- Sr3SnTe4 (strontium tin telluride) (No. 221): r2SCAN+rVV10 magnetic moment 0.00 μB/atom